{"compound": "cubic Y2O3", "system": "point defect Al(Y), charge +2, spin 1, on the Y site with 6 O at a mean 2.28 Å, about C2 symmetry, nucleus: Y with 6 O at 2.22 to 2.43 Å, 2.24 Å from the atom with the most spin, mean of 2 alike", "method": "DD-PBE0 on HSE06 geometries", "remark": "the isotropic part lacks core polarization", "⁸⁹Y Fermi contact coupling a_iso [MHz]": 4.48, "axial component b of the ⁸⁹Y hyperfine tensor (where A∥ = a + 2b) [MHz]": 0.08}